HSE06@PBE run on tungsten ditelluride, sheet, in-plane ε_xx = ε_yy = +2% finished: electron affinity χ = 3.45 eV
PBE run on strontium manganese arsenide SrMn2As2 (space group P-3m1, no. 164), biaxial ε_∥ = +0.8%, (0001) plane finished: net spin moment = 0.00 μB/atom
PBEsol run on Ca2PBr (space group P-6m2, no. 187) (remark: doubtful) finished: m_e* = 0.29 m0
r2SCAN run on In8WSSe6 (space group P3m1, no. 156), under +2.25% shear between [1-100] and [11-20] finished: D(E) averaged from about 0.4 eV below to about 0.4 eV above E_F = 0.230 states/eV per atom
SevenNet-0 (machine-learned potential) run on Cd2SSe (space group P-6m2, no. 187), biaxial ε_∥ = +1.2%, (0001) plane (remark: without LO-TO splitting) finished: highest optical phonon frequency at Γ = 209 1/cm
LDA run on intermetallic La2Ag4ZnPb (space group R-3m, no. 166) finished: D(E) averaged from about 0.2 eV below to about 0.2 eV above E_F = 0.411 states/eV per atom
PBEsol run on magnesium bromide, sheet finished: E_vac − E_VBM = 7.34 eV
HSE06@PBE run on AgCd2CCl (space group Imma, no. 74), Cm-type ordering finished: calculated E_gap = 2.05 eV
LDA run on intermetallic Pt4Au3 (space group R3m, no. 160) finished: calculated E_gap = 0.00 eV
PBE run on sodium mercury chloride NaHgCl2 (space group P4/mmm, no. 123) finished: heat of formation = -1.06 eV atom⁻¹
r2SCAN run on copper (space group Fm-3m, no. 225) finished: B_0 = 162 GPa; vs lab value: bulk modulus 139 GPa (extrapolated to 0 K)
PBE run on samarium vanadium phosphide SmV4P2 (space group P42/mnm, no. 136) finished: heat of formation = -0.74 eV atom⁻¹